Simulation summary

Crystal; Symmetry; Theory; Result
rhombohedral PbCaS2; R-3m; DFT-PBEsol; "C13 45.29 GPa; C33 98.69 GPa; C44 48.96 GPa; VRH Poisson's ratio 0.258; aggregate compressional wave velocity VP 4.482 km s⁻¹; polycrystalline shear wave velocity 2.560 km s⁻¹"
rhombohedral MgCd2Zn2O5; R3m; HISS; "C13 91.64 GPa; C33 246.6 GPa; C44 26.99 GPa; VRH Poisson's ratio 0.374; aggregate compressional wave velocity VP 5.544 km s⁻¹; polycrystalline shear wave velocity 2.490 km s⁻¹"
Ti4Zn3Hg; I4/mmm; DFT-PBEsol; "C13 106.6 GPa; C33 170.2 GPa; C44 104.0 GPa; largest single-site spin moment (m_max) 0.258 μ_B; VRH Poisson's ratio 0.348"
rhombohedral ZnSnS3; R-3; DFT-PBEsol; "C13 12.20 GPa; C33 22.39 GPa; C44 4.89 GPa; VRH Poisson's ratio 0.294"
tetragonal CuCd2AlSe4; I-42m; DFT-PBEsol; "C13 53.15 GPa; C33 80.06 GPa; C44 27.93 GPa; VRH Poisson's ratio 0.348; aggregate compressional wave velocity VP 4.065 km s⁻¹; polycrystalline shear wave velocity 1.962 km s⁻¹"
rhombohedral YIrH6; R-3m; vdW-DF2; "C13 41.09 GPa; C33 138.4 GPa; C44 22.54 GPa; VRH Poisson's ratio 0.292; aggregate compressional wave velocity VP 4.340 km s⁻¹; polycrystalline shear wave velocity 2.352 km s⁻¹"
tetragonal InAl4Sb3As2; I-4m2; DFT-PBEsol; "C13 43.38 GPa; C33 83.29 GPa; C44 38.52 GPa; VRH Poisson's ratio 0.276; hardness (Vickers, empirical estimate) 4.546 GPa; aggregate compressional wave velocity VP 4.681 km s⁻¹"
tetragonal Y3Fe2Cd; P4/mmm; DFT-PBEsol; "C13 52.07 GPa; C33 92.26 GPa; C44 27.22 GPa; largest single-site spin moment (m_max) 1.775 μ_B; VRH Poisson's ratio 0.324; aggregate compressional wave velocity VP 3.899 km s⁻¹"
AuPt2Zn; I-4m2; DFT-PBEsol; "C13 192.2 GPa; C33 254.2 GPa; C44 68.16 GPa; VRH Poisson's ratio 0.405; aggregate compressional wave velocity VP 3.872 km s⁻¹; polycrystalline shear wave velocity 1.550 km s⁻¹"
tetragonal HfTiMnIr; P4mm; DFT-PBEsol; "C13 145.3 GPa; C33 381.6 GPa; C44 74.51 GPa; VRH Poisson's ratio 0.316; aggregate compressional wave velocity VP 5.026 km s⁻¹; polycrystalline shear wave velocity 2.607 km s⁻¹"
hexagonal SrAuSi; P-6m2; DFT-PBEsol; "C13 43.47 GPa; C33 72.65 GPa; C44 29.85 GPa; unscreened plasma energy averaged over polarisation directions 4.923 eV; ωp (basal plane) 5.745 eV; Drude ħω_p (c-axis component) 2.590 eV"
TlLaSTe; R3m; DFT-PBEsol; "C13 24.55 GPa; C33 43.19 GPa; C44 21.45 GPa; VRH Poisson's ratio 0.280; aggregate compressional wave velocity VP 2.982 km s⁻¹; polycrystalline shear wave velocity 1.647 km s⁻¹"
TlGa3Al2P6; P3m1; DFT-PBEsol; "C13 38.48 GPa; C33 171.5 GPa; C44 35.18 GPa; VRH Poisson's ratio 0.267; aggregate compressional wave velocity VP 5.680 km s⁻¹; polycrystalline shear wave velocity 3.201 km s⁻¹"
rhombohedral Sn3SeS5; R3; rVV10; "C13 17.35 GPa; C33 32.42 GPa; C44 9.86 GPa; VRH Poisson's ratio 0.266"
tetragonal HfNbC2; P4/mmm; DFT-PBEsol; "C13 119.0 GPa; C33 632.3 GPa; C44 181.1 GPa; VRH Poisson's ratio 0.210; aggregate compressional wave velocity VP 7.294 km s⁻¹; polycrystalline shear wave velocity 4.420 km s⁻¹"
tetragonal Zr2NbIn; P4/mmm; DFT-PBEsol; "C13 92.17 GPa; C33 139.8 GPa; C44 59.50 GPa; unscreened plasma energy averaged over polarisation directions 4.436 eV; ωp (basal plane) 4.980 eV; bulk resistivity × MFP, directional mean 10.64 10⁻¹⁶ Ω m²"
rhombohedral SrMgZn2; R3m; DFT-PBEsol; "C13 19.99 GPa; C33 40.39 GPa; C44 15.24 GPa; unscreened plasma energy averaged over polarisation directions 5.132 eV; ωp (basal plane) 5.706 eV; bulk resistivity × MFP, directional mean 13.98 10⁻¹⁶ Ω m²"
hexagonal ScGaCO; P6_3mc; DFT-PBEsol; "C13 97.86 GPa; C33 328.4 GPa; C44 87.93 GPa; VRH Poisson's ratio 0.245; aggregate compressional wave velocity VP 8.005 km s⁻¹; polycrystalline shear wave velocity 4.654 km s⁻¹"
rhombohedral InAl4As4Sb; R3m; DFT (LDA); "C13 34.88 GPa; C33 132.9 GPa; C44 31.63 GPa; VRH Poisson's ratio 0.268; hardness (Vickers, empirical estimate) 5.515 GPa; aggregate compressional wave velocity VP 5.135 km s⁻¹"
tetragonal SnGe3S8; P-4; DFT-PBEsol; "C13 20.73 GPa; C33 37.11 GPa; C44 21.06 GPa; VRH Poisson's ratio 0.238; aggregate compressional wave velocity VP 3.225 km s⁻¹; polycrystalline shear wave velocity 1.891 km s⁻¹"
tetragonal SrMgO2; P4/mmm; DFT-PBEsol; "C13 58.61 GPa; C33 223.7 GPa; C44 73.00 GPa; VRH Poisson's ratio 0.230; aggregate compressional wave velocity VP 6.964 km s⁻¹; polycrystalline shear wave velocity 4.123 km s⁻¹"
YAgAu2; P4/mmm; DFT-PBEsol; "C13 96.52 GPa; C33 133.0 GPa; C44 26.08 GPa; VRH Poisson's ratio 0.402; aggregate compressional wave velocity VP 3.308 km s⁻¹; polycrystalline shear wave velocity 1.341 km s⁻¹"
trigonal NaHgBiF6; P3; DFT (r2SCAN); "C13 68.02 GPa; C33 130.6 GPa; C44 32.27 GPa; VRH Poisson's ratio 0.338; aggregate compressional wave velocity VP 4.068 km s⁻¹; polycrystalline shear wave velocity 2.011 km s⁻¹"
hexagonal YHBrI; P6_3mc; DFT (LDA); "C13 10.93 GPa; C33 38.96 GPa; C44 9.35 GPa; VRH Poisson's ratio 0.244"